Simulation summary

one adsorbed Mo atom at a step along the close-packed direction of Mo(110) with an alternating Mo–Cu edge | transition-state theory on r²SCAN+rVV10 (remark: this method missed its lab check on barriers; the adatom is metastable, as it's lower once it enters or rearranges the surface; the slab's magnetism may be an artefact; the added element's arrangement is assumed) | rate per path of hopping on the terrace (25 °C) 37 s⁻¹ | rate per path of hopping on the terrace (100 °C) 5400 s⁻¹ | rate per path of hopping on the terrace (250 °C) 1.5e+06 s⁻¹ | rate per path of hopping on the terrace (400 °C) 3.5e+07 s⁻¹
saturated AlN(10-10) with one Al–NH2 bond per topmost Al and one N–H bond per topmost N, band of the rock of CH3 bonded to N (the highest in wavenumber of 3 such; 3 modes per cell) at the reacting site after the step N-H* + Hf(NMe2)4 → N-Hf(NMe2)3* + HNMe2, 0.9 nm² per periodic cell | r²SCAN+rVV10 (remark: not checked against measurements; noisy force constants; the product may have lower forms) | infrared intensity (per cell, field normal to the surface) 13 km/mol
Cu substituting for one Ru atom in the first layer of the Ru(10-10) surface | rev-vdW-DF2 (remark: this method missed its lab check on pure metals) | substitution energy (Cu taken from solid Cu, Ru returned to solid Ru) -0.25 eV | segregation energy (from the like site 4.6 Å deep, negative if this site is favored) -1.10 eV
the reaction SiCl3N(CH3)2* → SiCl2N(CH3)2* + Cl* on Si-terminated NiSi2(111) | RPBE//rev-vdW-DF2 (remark: the reactant is unbound in this method, so this means little) | activation barrier from the adsorbed reactant 1.27 eV
amorphous Ga2O3, Ga atom (neighbours O at 1.86, 1.88, 1.91, 2.02 and 2.06 Å; nearest metal Ga at 2.90 Å; 4.49 Å from the defect) at an O vacancy holding one H (charge 0; as H on metal; the missing O was bonded to 3 Ga; nearest metals Ga at 1.4 Å, Ga at 1.8 Å, Ga at 2.6 Å, Ga at 3.4 Å and Ga at 3.5 Å) | LAK on r²SCAN geometries (remark: a learned potential made the glass; this form is never the stable one in HSE06) | net s spin on the atom (in its PAW sphere) 0.002 electrons | net p spin on the atom (in its PAW sphere) 0.003 electrons | net d spin on the atom (in its PAW sphere) 0.002 electrons
interstitial O in a stack of amorphous Al2O3 between TaN(001) electrodes with 4.8 more O per nm², 1.7 Å from the electrode's outer plane at interface 1, 8.0×10¹³ per cm² | LAK (remark: one site in one model; not checked against measurements) | formation energy at the electrode's Fermi level (against O2 molecules) -2.96 eV
YAl3 (P63/mmc), native Y interstitial (Y_i) | RPBE + dilute-defect thermodynamics (remark: not checked against measurements; a host atom left its site as it relaxed) | effective formation energy at low temperature (stoichiometric crystal) 4.75 eV
substitutionally Cd-doped Σ5 (210)[001] symmetric tilt GB in fcc Al, uniaxial tensile strain along the GB normal at 0 K with fixed transverse dimensions, one cadmium atom per 0.18 nm² of GB, bicrystal of 32 sites, 4.0 Å wide at its narrowest, 15 Å between GBs | DFT-PBEsol (remark: not checked against measurements) | change in the ideal tensile strength from the clean boundary's -20.5 %